harmonic transition-state theory on rev-vdW-DF2 run on reaction Al(Me-amd)I* → AlI* + Me-amd* on Al/Cu-terminated η2-CuAl(001) (axes b < c < a), Me-amd: N,N'-dimethylacetamidinate (remark: this method missed its lab check on barriers; the saddle has no imaginary mode on a rigid slab) finished: log10 of the rate constant of the forward reaction in s⁻¹ at 200 °C = 3.4, log10 of the rate constant of the forward reaction in s⁻¹ at 300 °C = 5.3, log10 of the rate constant of the forward reaction in s⁻¹ at 400 °C = 6.6, base-10 logarithm of the per-site reverse rate constant in s⁻¹ at 300 °C and unit coverages = 6.7
HSE06 run on V_Ga near the SiO2/GaN interface on the polar faces of GaN, 3.3 Å deep in GaN from interface 1, the Ga-polar (0001) face of GaN in contact with SiO2, 4-fold N coordinated (remark: one site in one model; the defect moves or rebonds away from this site; this method missed its lab check) finished: isotropic N-14 hyperfine coupling constant of the atom with the largest spin density, charge state +2 = 52.1 MHz
RPBE run on Ti-for-Si substitution at the Σ5 (310)[001] STGB of fluorite CoSi2, A = 0.89 nm² per solute (remark: not checked against measurements; the host has moments that may be an artifact; the fracture surfaces are metastable) finished: change in Griffith work of interfacial separation per solute atom (Rice-Wang, negative if embrittling), solute at the energetically preferred site on either fracture surface = 0.03 eV
LAK on r²SCAN geometries run on amorphous phase of In-Ga-Zn-O with 3:1:1 cation stoichiometry, O atom (bonded to 3 In; 3.69 Å from the defect) at an O vacancy (charge 0; the missing O was bonded to 2 In and 2 Zn; nearest metals Zn at 1.5 Å, In at 1.9 Å, In at 2.3 Å, Zn at 2.3 Å and Zn at 3.5 Å) (remark: such values missed their lab check; a learned potential made the glass; it may ionize in a larger cell) finished: ¹⁷O QCC (C_Q) = 4.68 MHz